Computed values

With rVV10, we obtain for a freestanding sheet of ZrS₂Br₂ in C2/m (3 layers) an electron affinity of 4.8 eV. With DFT (PBEsol), we obtain for TiRh2Fe in C2/m a magnetic moment of 0.6 μB per atom. Calculations on Cu₃Sn in Pm-3m with DFT-LDA yield a density of states within about 0.2 eV of the Fermi level of 0.278 states/eV per atom and a mean Fermi velocity of 11.03 10⁵ m/s. With r2SCAN+rVV10, we obtain for a neutral Ni-site vacancy (V(Ni)) in MoPtNi₄ in F-43m (24-atom cell) a density of states within about 0.4 eV of the Fermi level of 0.942 states/eV per atom. Calculations on the (110) surface of Cr3CN in Cmcm (10.5 Å film) with v2-sregTM yield a work function of 4.2 eV. With DFT (r2SCAN), we obtain for P substituting for O (P(O)) in Cu₆MoO₈ in Pm-3 (1 in 16) a lattice constant a of 5.491 Å, a mean distance from the doped site to its 4 nearest neighbours of 2.365 Å and a change in volume per atom of 3.090 %. Calculations on a (11-20) slab of ordered Hf₁.₅Zr₀.₅CN in R3m (6.5 Å film) with r2SCAN+SOC yield a density of states within about 0.2 eV of the Fermi level of 0.491 states/eV per atom. Calculations on a (110) slab of ordered NiGa₀.₈Al₀.₂ in P4/mmm (6.1 Å film) with DFT (r2SCAN) yield a surface energy of 1.3 J/m². With HSE06+D3, we obtain for Bi₂STeI₂ in Pm a volume of 38 Å³ per atom. Calculations on Ag6Al in I4/mmm with r2SCAN+SOC (remark: doubtful: it includes the strain energy of another functional's geometry) yield a formation energy of 0.0 eV per atom. Calculations on a (001) slab of Sr₃SiO in Pnma (14.1 Å film) with DFT (PBEsol) yield an electron affinity of 1.7 eV. Calculations on HgMg₂S₂Se in Cm with WC yield a hole mass (harmonic mean over directions) of 0.288 m_e. With r2SCAN+rVV10, we obtain for a neutral S-site vacancy (V(S)) (site 3 of 3) in ordered In₀.₈₇₅Ga₀.₁₂₅Se₀.₆₂₅S₀.₃₇₅ in P3m1 (48-atom cell, from the pure elements) a formation energy of 2.8 eV. With DFT (PBEsol), we obtain for a neutral C vacancy in TiFe3C in Pm-3m (35-atom cell) a density of states within about 0.4 eV of the Fermi level of 0.925 states/eV per atom. With MACE-MPA-0+D3(BJ) (machine-learned potential), we obtain for a freestanding sheet of InSiTe₃ in C2/m (1 layer) a formation energy of -0.1 eV per atom. With DFT (PBEsol), we obtain for Ta₂Nb₃Fe in Cm a bulk modulus of 203 GPa. Calculations on a neutral C-site vacancy (V(C)) (site 1 of 3) in TiTa₃Nb₂C₃ in P3m1 (36-atom cell) with DFT (PBEsol) yield a density of states within about 0.4 eV of the Fermi level of 0.628 states/eV per atom. With DFT (r2SCAN), we obtain for the (100) surface of Co2Pd2Ni5 in C2/m (5.1 Å film) a work function of 4.4 eV. Calculations on the (001) surface of CaBi2O4 in C2/m (18.3 Å film) with DFT-LDA (remark: doubtful: it includes the strain energy of another functional's geometry) yield a surface energy of 0.4 J/m². With v2-sregTM, we obtain for a (110) slab of Sc₄ZrAg₅ in P4/mmm (9.5 Å film) a work function of 3.7 eV. With DD-RSH-CAM, we obtain for Ca2SnO4 in Pbam a calculated widest gap near the Fermi level of 5.963 eV and a calculated gap between filled and empty levels of 5.963 eV. In the lab, it shows a band gap of 5.05 eV. With MACE-MPA-0+D3(BJ) (machine-learned potential), we obtain for a (11-20) slab of LaPtSbO₆ in P312 (7.9 Å film) a surface energy of 1.6 J/m². Calculations on a neutral Ga-site vacancy (V(Ga)) in TaPt₉Ga₂ in P4/mmm (24-atom cell, from the pure elements) with hybrid DFT (HSE06) (remark: doubtful: it includes the strain energy of another functional's geometry) yield a formation energy of 3.1 eV. Calculations on Mg₃PdCu in Cmcm with DFT (r2SCAN) yield a formation energy of -0.3 eV per atom. Calculations on Sc substituting for Zr in CaY2ZrP4 in P2/m (1 in 4) with vdW-DF2 yield a density of states within about 0.4 eV of the Fermi level of 0.214 states/eV per atom. Calculations on Cd substituting for In (Cd(In)) (site 1 of 2) in Ag₂In in P-62m (1 in 9) with r2SCAN+SOC (remark: doubtful: the k-mesh, or the interpolation on it, may be too coarse) yield a density of states within about 0.4 eV of the Fermi level of 0.245 states/eV per atom. Calculations on neutral O in an interstitial position (Oᵢ) in In₂NP in Cm (36-atom cell) with DFT (r2SCAN) yield a calculated gap between filled and empty levels of 0.016 eV. Calculations on Ga substituting for Hf (Ga(Hf)) in CdI2-type hafnium ditelluride (1 in 9) with r2SCAN+rVV10 yield a substitution energy of 3.0 eV. Calculations on tin arsenide (SnAs) in P6₃/mmc with r2SCAN+D3(BJ) yield a density of states within about 0.2 eV of the Fermi level of 0.228 states/eV per atom and a mean Fermi velocity of 11.08 10⁵ m/s. Calculations on AlB₂N₃ in P6₃mc with hybrid DFT (HSE06) yield a calculated widest gap near the Fermi level of 5.172 eV and a calculated gap between filled and empty levels of 5.172 eV. With r2SCAN+rVV10, we obtain for a (11-20) slab of Ag₄Al₃ in R-3m (7.2 Å film) a work function of 4.2 eV. Calculations on P substituting for Se (P(Se)) (next to 1 Ga and 3 Ni) in Ni₅GaSe₈ in I-4m2 (1 in 16) with DFT (r2SCAN) yield a lattice constant a of 7.119 Å, a lattice constant c of 10.06 Å, a mean distance from the doped site to its 4 nearest neighbours of 2.297 Å and a change in volume per atom of -1.218 %.